Simulation summary

formula & space group & case & method & calculated energy band gap [eV] \\
\hline
NbMoB4 & #47 & - & GGA-PBE & 0.00 \\
HfZrBr4Cl4 & #3 & [100] axis strained uniaxially by +1.5% & HSE06@PBE & 4.34 \\